compound; symmetry; functional; remark; calculated bandgap energy [eV]
Rb3Li2MgF9; P-3m1; DFT-HSE06; -; 0.00
NdTlP₂S₇; P2₁/c; DFT-HSE06; 4f levels left out; 3.35
C₁₈H₁₅ClN₂O₂S; P1̄; DFT-HSE06; -; 3.81
BiSb; R3̄m; DFT-HSE06; -; 0.00
Al₄Bi₂BaO₁₂; I4/m; DFT-HSE06; -; 3.34
Mn₂CrV; Fm3̄m; DFT-r2SCAN; -; 0.00
CoPt3O6; Cmmm; GW (G0W0@r²SCAN); -; 1.28
SnGa₂; Fd3̄m; DFT-r2SCAN; -; 0.00
C₂₀H₁₆; P1̄; DFT-HSE06; -; 3.71
C₂H₇O₈PSr; P2₁/c; DFT-HSE06; -; 6.88
RhNa₂Rb₃F₉; P3̄m1; DFT-HSE06; -; 1.66
SnInZn₂Rh₄; P4/mmm; DFT-r2SCAN; -; 0.00
AuMnCs₂S₄; Amm2; DFT-HSE06; -; 2.39
K₂In₂B₂P₄O₁₈H₂; P1̄; DFT-HSE06; -; 6.32
Ce2Cu2Cd; C2/m; DFT-r2SCAN; -; 0.00
Sn₂K₂CsBr₇; Imm2; r²SCAN+rVV10; -; 1.94